Calculated properties

Compound, Symmetry, Case, Theory, Remark, Result
rhombohedral CaMgSe₂, "R3̄m, no. 166", -, PBEsol, -, hole mass (harmonic mean over directions) 0.385 m_e; shear modulus (Hill average) 36.07 GPa; Young's modulus (Hill average) 89.66 GPa; elastic constant C11 103.9 GPa; elastic constant C12 34.02 GPa
orthorhombic Li₂AcBSe₂S₂, "Fmm2, no. 42", -, PBEsol, -, static dielectric constant 11.9
monoclinic CsCl₂, "C2/m, no. 12", -, HSE06, -, calculated band gap 4.11 eV
LiBiH6, P312, -, PET-MAD-S 1.6 (machine-learned potential), without LO-TO splitting, highest zone-center phonon 1628 cm-1
Au2ZnCl4, I-42m, -, PBEsol, -, electron effective mass 0.27 m_e
Mg2HgGe, Fm-3m, -, PBEsol, -, shear modulus (Hill average) 34.13 GPa; Young's modulus (Hill average) 86.20 GPa; elastic constant C11 120.1 GPa; elastic constant C12 30.76 GPa; elastic constant C44 28.48 GPa; Poisson's ratio (Hill average) 0.263
tetragonal Nb₆Ga₂C, "P4/mmm, no. 123", -, MACE-MPA-0 (machine-learned potential), -, lowest optical phonon at the zone centre (negative if imaginary) 66.67 cm⁻¹
tetragonal Ca₂PdH₄, "I4/mmm, no. 139", -, LAK, -, hole mass (harmonic mean over directions) 0.978 m_e
tetragonal MoCu₂, "I4/mmm, no. 139", keeping the NbCu₂ lattice, r2SCAN, -, "resistivity times mean free path, ρλ (in the basal plane) 6.131 10⁻¹⁶ Ω m²; resistivity times mean free path, ρλ (along c) 12.80 10⁻¹⁶ Ω m²"
rhombohedral ScAlO₃, "R3̄c, no. 167", -, MN15-L, -, calculated band gap 5.18 eV
tetragonal Nb₇V, "I4/mmm, no. 139", -, PBEsol, -, density 8.577 g/cm³; mean distance to the nearest neighbour 2.789 Å; lattice constant a 4.574 Å; lattice constant c 12.98 Å; mean distance from the V site to its 8 nearest neighbours 2.785 Å
Ta2TiSi2C5, P3m1, -, rVV10, -, volume 12.7 Å³/atom
rhombohedral MgCN₂, "R3̄m, no. 166", -, r2SCAN, -, mean electronic relative permittivity 3.208; long-wavelength refractive index (mean over directions) 1.791; birefringence (extraordinary less ordinary index) 0.505
wurtzite SiGe, P63mc, -, PBEsol, -, lowest optical phonon at the zone centre (negative if imaginary) 66.23 cm⁻¹
chalcopyrite CuAlSe₂, -, -, LC-ωPBE, -, lowest optical phonon at the zone centre (negative if imaginary) 67.98 cm⁻¹
Hf3S2SeTe3, R3, -, r2SCAN+D3(BJ), -, lattice constant a 6.614 Å; lattice constant c 19.30 Å; density 7.230 g/cm³; mean distance to the nearest neighbour 2.665 Å; shortest distance from Hf to its first shell of neighbours 2.540 Å; longest distance from Hf to its first shell of neighbours 2.889 Å